PBEsol predicts that Si: the Si(001) surface with 1 F added and 3 Si removed, structure fa6202 has an E − E_initial of -0.08 eV.

PBEsol predicts that HfO2: polar orthorhombic HfO2 with 1 N added and 3 O removed, in charge state −1, structure e82ba4 has an E − E_initial of -0.75 eV.

PBEsol gives GaN: GaN with 3 F added and 1 Ga removed, in charge state +1, structure 7b13c5 an E − E_initial of 1.64 eV.

DFT-r2SCAN gives SiC: 4H-SiC with 3 Si added and 2 C removed, structure eb98d3 an E − E_initial of -0.80 eV.